First-principles data

With strained cells' stresses (r²SCAN+rVV10), we obtain for NaInS2 (space group I-42d) a longitudinal modulus used as AMSET input of 40 GPa.
Calculations on trigonal Y$_2$O$_2$S with strained cells' stresses (r²SCAN+rVV10) yield a longitudinal modulus used as AMSET input of 226 GPa.
Calculations on ZrHf$_2$N$_4$ (space group Cmcm) with strained cells' stresses (r²SCAN) yield a longitudinal modulus used as AMSET input of 431 GPa.
Calculations on SnAu$_2$BaS$_4$ (space group I222) with strained cells' stresses (r²SCAN+rVV10) yield a longitudinal modulus used as AMSET input of 51 GPa.
With strained cells' stresses (r²SCAN+rVV10), we obtain for Ba$_2$GeAs$_2$ (space group P2$_1$/c) a longitudinal modulus used as AMSET input of 72 GPa.
With strained cells' stresses (r²SCAN), we obtain for InZn$_2$AgS$_4$ (space group I$\bar{4}$2m) a longitudinal modulus used as AMSET input of 101 GPa.
With strained cells' stresses (r²SCAN+rVV10), we obtain for CdIn2SiAs4 (space group I-42m) a longitudinal modulus used as AMSET input of 106 GPa.
Calculations on Be$_5$Te$_3$Se$_2$ (space group C2) (temperature: 600, bands: hse06, carriers: holes, doping: 19) with strained cells' stresses (r²SCAN+rVV10) yield a longitudinal modulus used as AMSET input of 132 GPa.
With strained cells' stresses (r²SCAN+rVV10), we obtain for chalcopyrite LiInSe2 (space group I-42d) a longitudinal modulus used as AMSET input of 57 GPa.
Calculations on dolomite-type MgSnB$_2$O$_6$ with strained cells' stresses (r²SCAN+rVV10) yield a longitudinal modulus used as AMSET input of 284 GPa.
Calculations on Al$_7$InAs$_8$ (space group F$\bar{4}$3m) with strained cells' stresses (r²SCAN) yield a longitudinal modulus used as AMSET input of 130 GPa.
With strained cells' stresses (r²SCAN+rVV10), we obtain for WTeSe (space group P-3m1) (temperature: 900, carriers: electrons, doping: 19) a longitudinal modulus used as AMSET input of 74 GPa.